* CuTaS2 (P-3m1), (0001) surface, slab: large: RPBE OH adsorption energy (RPBE) 1.68 eV
* Co3Ge4 (C2/m), (20-1) facet: RPBE OH adsorption energy (RPBE) 0.06 eV, adsorption energy of atomic chlorine at the GGA-RPBE level -0.53 eV, E_ads(Cl) − E_ads(OH) (RPBE) -0.59 eV
* TcPd6Au (C2/m), (31-2) facet: RPBE OH adsorption energy (RPBE) -0.33 eV
* In4SnBi4 (I4/m), (301) facet: RPBE (remark: relaxed again to a c axis 6% longer than its try's) OH adsorption energy (RPBE) 0.28 eV, E_ads(H) − E_ads(OH) (RPBE) 0.21 eV